According to r2SCAN, Sr2TiPbO6 in P4/mmm, tetragonal has a calculated smallest direct gap of 1.542 eV.